Simulation summary

- Li14Rh3Be2H11 [I4mm]: r2SCAN shear modulus 37 GPa, elastic modulus 89 GPa
- hexagonal intermetallic Co3Rh [P6_3/mmc], double counting: fixed, bands: r2scan, kelvin: 600: r²SCAN+DMFT at 600 K with a fixed double counting smaller of the magnetic-ion shares of the valence and conduction band edge states in DMFT, taken as 0 when no gap exists or a wide band sets it 0.00 %
- triclinic ZrSnGe (zirconium tin germanide) [P-1]: r2SCAN crystal density 6.41 g/cm^3, energy relative to competing phases 92 meV/atom, cohesive energy per atom 4.77 eV/atom, Fermi-level density of states 0.29 per eV per atom
- monoclinic SrGdMnGaO6 [P2_1]: r²SCAN+U volume 11.1 Å3/atom
- triclinic Ag2HfIrO5 (silver hafnium iridium oxide) [P1]: r2SCAN volume 12.9 Å3/atom
- orthorhombic Cd2Zn5Fe2S10 (cadmium zinc iron sulfide) [Pma2]: r²SCAN+rVV10 crystal density 4.14 g/cm^3, energy relative to competing phases 53 meV/atom, cohesive energy per atom 3.49 eV/atom
- rhombohedral intermetallic Y2CrCo3 [R-3m]: PBEsol volume 14.7 Å3/atom
- hexagonal CuSc2TaN4 (copper scandium tantalum nitride) [P6_3/mmc]: r2SCAN magnetic moment 0.00 Bohr magnetons per atom
- LaPd2VO6 [P-1]: r2SCAN volume 14.3 Å3/atom
- tetragonal intermetallic Mn2RhPt [I4/mmm], (213) surface: r2SCAN vacuum work function 4.36 eV
- CoMnO2(BO3) [P21/c]: r2SCAN largest atom-resolved magnetic moment 2.42 μB, magnetic polarization J 0.00 T, energy change from FM to the most stable non-FM ordering -6 meV per magnetic atom
- triclinic Si3S7 [P1]: r²SCAN+rVV10 ΔHf -0.67 eV/atom
- monoclinic intermetallic ScAl4Bi4 [Pm]: r²SCAN+rVV10 crystal density 7.13 g/cm^3, energy relative to competing phases 62 meV/atom, cohesive energy per atom 3.42 eV/atom, Fermi-level density of states 0.30 per eV per atom
- CrZrSe3F [P3m1]: r²SCAN+rVV10 ΔHf -1.62 eV/atom
- monoclinic Ru2WO7 (ruthenium tungsten oxide) [P2_1]: r²SCAN+rVV10 largest atom-resolved magnetic moment 0.97 μB, magnetic polarization J 0.00 T, modulus of the electron spin polarization P(EF) 0.00 %
- trigonal intermetallic PaHfW [P3m1]: r2SCAN volume 20.2 Å3/atom
- tetragonal AuSiNS [P4/nnc]: r²SCAN+rVV10 calculated minimum direct energy gap 2.21 eV
- monoclinic AgSn2As3 (silver tin arsenide) [Cc]: r²SCAN+rVV10 ΔHf -0.03 eV/atom
- trigonal BeScON [P3m1]: derived from r²SCAN and from AFQMC on cohesion (with the RPA's size correction) cohesive energy density from auxiliary-field quantum Monte Carlo 0.639 eV/Å³
- monoclinic CuNiF8 (copper nickel fluoride) [C2/c]: r2SCAN bulk modulus 48 GPa
- monoclinic BaSb2Te4 [P2_1/c]: HSEsol ΔHf -0.66 eV/atom
- Fe3C-type Pt3Si: the RPA on formation and cohesion (on r²SCAN's orbitals) ΔEf^RPA -0.49 eV/atom, RPA atomization energy per atom 5.79 eV/atom [experiment: Pt3Si (phase not stated): formation enthalpy -211 kJ/mol (298 K)]
- YFe3Co2 [P6/mmm], (30-31) surface: r2SCAN surface energy 2.08 J/m^2
- InIrO [P1]: r2SCAN magnetic moment 0.00 Bohr magnetons per atom
- infinite-layer CaCuO2, along: 0 0 1: r2SCAN ideal strength under tension parallel to c 35.2 GPa, strain at ultimate tensile strength (UTS) 44 %
- monoclinic Ta5C3 (tantalum carbide) [C2/m]: r2SCAN ΔHf -0.71 eV/atom
- rhombohedral BaCo2RuO5 (barium cobalt ruthenium oxide) [R-3m]: r²SCAN+U largest atom-resolved magnetic moment 2.39 μB, magnetic polarization J 0.00 T, modulus of the electron spin polarization P(EF) 0.00 %, energy change from FM to the most stable non-FM ordering -107 meV per magnetic atom
- wurtzite-derived β-CuGaO2, (100) surface: r²SCAN+U+rVV10 surface energy 1.28 J/m^2
- orthorhombic Ti4Cr2Ge5 (titanium chromium germanide) [Ibam]: r2SCAN volume 15.1 Å3/atom
- Cu3Rh2Ir6PS16 [I-42m]: HSE06 calculated energy band gap 0.00 eV
- monoclinic ScBi3As4 (scandium bismuth arsenide) [C2]: r²SCAN+rVV10 crystal density 7.94 g/cm^3, energy relative to competing phases 69 meV/atom, cohesive energy per atom 3.38 eV/atom, Fermi-level density of states 0.07 per eV per atom
- triclinic InNbS4 (indium niobium sulfide) [P1], spin-paired calculation: r²SCAN+rVV10 volume 22.1 Å3/atom